DFT results

Mg$_3$MnTa$_3$N$_8$ (space group R$\bar{3}$m)
functional: r²SCAN
density of electronic states at ε$_F$: 0.16 per eV per atom

Ca$_2$MgAg$_3$Al$_4$ (space group P$\bar{4}$m2)
functional: r²SCAN
real part of the relative permittivity at 633 nm: -10
dielectric loss factor ε″ at 633 nm wavelength: 8.9

Rh$_2$IrCu (space group P4/mmm)
functional: r²SCAN
calculated E$_g$^SOC: 0.00 eV

Fe$_5$Ge (space group Cmmm)
functional: r²SCAN
plasma frequency ω$_p$: 5.10 eV
r.m.s. Fermi speed: 4.74 ×10⁵ m/s
ρλ: 11.2 ×10⁻¹⁶ Ω m²
smallest intraband plasma frequency: 4.99 eV
Drude plasma energy (maximum over directions): 5.18 eV
best-axis ρλ: 10.5 ×10⁻¹⁶ Ω m²

Rh3Cu5 (space group Cmmm)
functional: r²SCAN
mean atomic volume: 12.5 Å^3/atom

In$_3$Te$_2$ (space group R$\bar{3}$m)
functional: r2SCAN+rVV10
B$_0$: 37 GPa

BiAuOTe (space group P4/nmm)
functional: r²SCAN
ab-plane hole mass: 0.30 m_e
m$_h$* (∥ c): 2.1 m_e

Zr6GaSb2 (space group P-62m)
functional: r²SCAN
width of the energy range where the principal components of Re ε differ in sign: 0.00 eV
average imaginary part of the interband relative permittivity (800–2500 nm): 34